1. Ta2Nb9 (C2/m), (001) surface, 18.6 Å film: r²SCAN mean nearest-neighbour distance 2.762 Å, vertical distance between the film's topmost and bottommost nuclei 17.48 Å, shortest interatomic distance 2.595 Å
2. intermetallic Ca5Ag4Zn (110) surface (No. 123), 10.3 Å film: r²SCAN mean nearest-neighbour distance 3.048 Å, vertical distance between the film's topmost and bottommost nuclei 8.059 Å, shortest interatomic distance 3.026 Å